Calculations on PtCo$_2$W in I-4m2 with DFT (r2SCAN) yield a relative change in magnetic moment per unit volumetric strain, (dM/M)/(dV/V) of 2.12 and a bulk modulus under hydrostatic loading of 251 GPa.
With DFT (r2SCAN), we obtain for Hg2Mo2O7 in P-1 an average net Bader charge per Hg atom of 0.67 e, an average net Bader charge per Mo atom of 2.81 e and an average net Bader charge per O atom of -1.00 e.